Ba3La3AlGa2Si3 in C2 (on the lattice of Ca3La3AlGa2Si3) was studied in r2SCAN, where its lowest optical phonon at the zone centre (negative if imaginary) equals 58.36 cm⁻¹.
Within PBEsol, GaAl2BN4 in I-42m (-2% biaxial strain in the (001) plane) is found to have a lowest optical phonon at the zone centre (negative if imaginary) of 261.4 cm⁻¹, a mean electronic relative permittivity of 5.172, a mean lattice thermal conductivity at 300 K of 88.71 W/(m K), a lattice thermal conductivity across the c axis at 300 K of 93.85 W/(m K), a lattice thermal conductivity along the c axis at 300 K of 78.43 W/(m K) and a mean lattice thermal conductivity at 300 K with a single isotope of each element of 93.30 W/(m K).
Within r²SCAN+D3(BJ), iodine monobromide (IBr) in P2_1/c (at 2 GPa) (remark: doubtful: it relaxed to a cell whose proportions differ from the given one's by over 8%) is found to have a lowest optical phonon at the zone centre (negative if imaginary) of 22.19 cm⁻¹.
In3GaSe3S in R3m (at 1 GPa) was studied in r²SCAN+D3(BJ), where its lowest optical phonon at the zone centre (negative if imaginary) equals 22.01 cm⁻¹.